DFT results

1. BeF2 [P6222]: PBEsol static relative permittivity 3
2. CuAl2 [I4/mmm]: PBEsol formation energy -0.1 eV/atom [experiment: CuAl2 (θ, I4/mcm): formation enthalpy = -40.2 kJ/mol]